Computed values

transition-state theory on optB88-vdW//r2SCAN+rVV10 predicts that the reaction [C6H5S]* + HfCl4 → Cl* + [C6H5S]HfCl3 at a full inhibitor layer of benzenethiol (bound by PhSH → C6H5S* + ½ H2; 5.4 per nm²) on clean Cu(111) surface (10 Pa gas pressure, 1.48 nm² cell) (remark: not checked against measurements; a higher saddle may lie on the way; an inhibitor lifts off the surface, over an unknown barrier; from a constrained structure, not a true saddle; with estimated vibrations) has a log10 of the site-normalized net reaction rate in s⁻¹ at 150 °C, with competing channels neglected of -6.5, a log10 of the site-normalized net reaction rate in s⁻¹ at 250 °C, with competing channels neglected of -5.2 and a log10 of the site-normalized net reaction rate in s⁻¹ at 350 °C, with competing channels neglected of -4.3.
transition-state theory on r2SCAN+rVV10 predicts that the reaction NH2* + nPrCOOH → C4H7O2* + NH3 (nPrCOOH = butanoic acid) on amorphous Si₃N₄, surface groups: 4.3 NH₂/nm² + 4.3 NH/nm² (10 Pa gas pressure, 1.16 nm² cell) (remark: this method missed its lab check on sticking probabilities; its edge-sharing tetrahedra may be unusually reactive; one patch of a glass that a learned potential made; the slab has a lower form) has a log10 of the site-normalized net reaction rate in s⁻¹ at 150 °C, with competing channels neglected of 0.7, a log10 of the site-normalized net reaction rate in s⁻¹ at 250 °C, with competing channels neglected of 0.4, a log10 of the site-normalized net reaction rate in s⁻¹ at 350 °C, with competing channels neglected of 0.2 and a log10 of the site-normalized net reaction rate in s⁻¹ at 450 °C, with competing channels neglected of 0.1.
transition-state theory on ωB97M-V//r2SCAN+rVV10 predicts that the reaction O-H* + Hf(MeCp)2Me(OMe) → O-Hf(MeCp)2(OMe)* + CH4 (Hf(MeCp)2Me(OMe) = methoxo(methyl)bis(methylcyclopentadienyl)hafnium) at a full inhibitor layer of butylphosphonic acid (bound by BuPO3H2 + OH* → PC4H10O3* + H2O; 3.4 per nm²), less one molecule per cell, on amorphous SiO₂ surface bearing 4.1 OH groups per nm² (10 Pa gas pressure, 1.45 nm² cell) (remark: not checked against measurements; a spectator ligand has slipped on or left its metal; one patch of a glass that a learned potential made; the slab has a lower form; with estimated vibrations) has a log10 of the site-normalized net reaction rate in s⁻¹ at 150 °C, with competing channels neglected of -10.7, a log10 of the site-normalized net reaction rate in s⁻¹ at 250 °C, with competing channels neglected of -9.3 and a log10 of the site-normalized net reaction rate in s⁻¹ at 350 °C, with competing channels neglected of -8.4.
transition-state theory on optB88-vdW//r2SCAN+rVV10 gives the reaction Mo(PhEt)2 → Mo(PhEt)* + PhEt* (Mo(PhEt)2 = bis(ethylbenzene)molybdenum) at a full inhibitor layer of trimethoxy(propyl)silane (bound by Si(nPr)(OMe)3 → SiC5H13O2* + CH3O*; 1.7 per nm²), less one molecule per cell, on clean (100) surface of TiN (10 Pa gas pressure, 1.78 nm² cell) (remark: not checked against measurements; a by-product's leaving isn't counted; a spectator ligand has slipped on or left its metal; an unconfirmed saddle; its electronic state is in doubt; with estimated vibrations) a log10 of the site-normalized net reaction rate in s⁻¹ at 150 °C, with competing channels neglected of -12.1, a log10 of the site-normalized net reaction rate in s⁻¹ at 250 °C, with competing channels neglected of -10.2 and a log10 of the site-normalized net reaction rate in s⁻¹ at 350 °C, with competing channels neglected of -8.8.
transition-state theory on rev-vdW-DF2//r2SCAN+rVV10 predicts that the reaction HfCl4 → HfCl3* + Cl* at a full inhibitor layer of trimethoxy(propyl)silane (bound by Si(nPr)(OMe)3 → SiC6H15O3* + ½ H2; 1.9 per nm²), less one molecule per cell, on clean Ru(0001) surface (10 Pa gas pressure, 1.57 nm² cell) (remark: not checked against measurements; the product can fall back, so it assumes a further step that takes 1 s; with estimated vibrations) has a log10 of the site-normalized net reaction rate in s⁻¹ at 150 °C, with competing channels neglected of -2.8, a log10 of the site-normalized net reaction rate in s⁻¹ at 250 °C, with competing channels neglected of -2.2 and a log10 of the site-normalized net reaction rate in s⁻¹ at 350 °C, with competing channels neglected of -1.7.
transition-state theory on r2SCAN+rVV10 gives the reaction SiMe3(OMe) → C4H11OSi* + H* (by C-H scission; SiMe3(OMe) = methoxytrimethylsilane) on clean W(110) surface (10 Pa gas pressure, 1.13 nm² cell) (remark: this method missed its lab check on sticking probabilities; assumes that the H is carried off) a log10 of the site-normalized net reaction rate in s⁻¹ at 150 °C, with competing channels neglected of 4.4, a log10 of the site-normalized net reaction rate in s⁻¹ at 250 °C, with competing channels neglected of 4.3, a log10 of the site-normalized net reaction rate in s⁻¹ at 350 °C, with competing channels neglected of 4.2 and a log10 of the site-normalized net reaction rate in s⁻¹ at 450 °C, with competing channels neglected of 3.8.
transition-state theory on r2SCAN+rVV10 gives the reaction MoO2Cl2 → MoO2Cl* + Cl* at a full inhibitor layer of pivalic acid (bound by tBuCOOH → C5H9O* + O* + ½ H2; 2.6 per nm²), less one molecule per cell, on clean Mo(110) surface (10 Pa gas pressure, 1.54 nm² cell) (remark: not checked against measurements; an upper limit; with estimated vibrations) a log10 of the site-normalized net reaction rate in s⁻¹ at 250 °C, with competing channels neglected of 4.2, a log10 of the site-normalized net reaction rate in s⁻¹ at 400 °C, with competing channels neglected of 4.2 and a log10 of the site-normalized net reaction rate in s⁻¹ at 550 °C, with competing channels neglected of 4.1.
transition-state theory on r2SCAN+rVV10 gives the reaction O-H* + HfCp(NMe2)3 → O-Hf(C5H5)(NMe2)2* + HNMe2 (HfCp(NMe2)3 = (cyclopentadienyl)tris(dimethylamido)hafnium) at a full inhibitor layer of ethanol (bound by EtOH + OH* → C2H5O* + H2O; 5.9 per nm²), less one molecule per cell, on amorphous HfO2 with 6.7 OH per nm² (1.19 nm² cell, gas at 10 Pa) (remark: not checked against measurements; one patch of a glass that a learned potential made; with estimated vibrations) a log10 of the site-normalized net reaction rate in s⁻¹ at 150 °C, with competing channels neglected of -24.4, a log10 of the site-normalized net reaction rate in s⁻¹ at 250 °C, with competing channels neglected of -21.1 and a log10 of the site-normalized net reaction rate in s⁻¹ at 350 °C, with competing channels neglected of -18.9.
transition-state theory on optB88-vdW//r2SCAN+rVV10 predicts that the reaction Mo(PhEt)2 → Mo(PhEt)* + PhEt (Mo(PhEt)2 = bis(ethylbenzene)molybdenum) on hydroxylated ZrO₂(1̄11) in the monoclinic phase, with 4.5 bridging OH/nm² (10 Pa gas pressure, 1.33 nm² cell) (remark: r2SCAN+rVV10 missed its lab check on sticking probabilities; a higher saddle may lie on the way; a lower path may exist; an upper limit) has a log10 of the site-normalized net reaction rate in s⁻¹ at 150 °C, with competing channels neglected of -6.8, a log10 of the site-normalized net reaction rate in s⁻¹ at 250 °C, with competing channels neglected of -5.7, a log10 of the site-normalized net reaction rate in s⁻¹ at 350 °C, with competing channels neglected of -4.9 and a log10 of the site-normalized net reaction rate in s⁻¹ at 450 °C, with competing channels neglected of -4.4.
transition-state theory on rev-vdW-DF2//r2SCAN+rVV10 gives the reaction [C5HF6O2]* + Mo(CO)6 → [C5HF6O2]Mo(CO)5* + CO at a full inhibitor layer of hexafluoroacetylacetone (enol) (bound by Hhfac + OH* → C5HO2F6* + H2O; 2.7 per nm²) on amorphous Al₂O₃ surface bearing 7.2 OH groups per nm² (10 Pa gas pressure, 1.11 nm² cell) (remark: not checked against measurements; from a constrained structure, not a true saddle; one patch of a glass that a learned potential made; the slab has a lower form; with estimated vibrations) a log10 of the site-normalized net reaction rate in s⁻¹ at 150 °C, with competing channels neglected of -19.4, a log10 of the site-normalized net reaction rate in s⁻¹ at 250 °C, with competing channels neglected of -15.7 and a log10 of the site-normalized net reaction rate in s⁻¹ at 350 °C, with competing channels neglected of -13.2.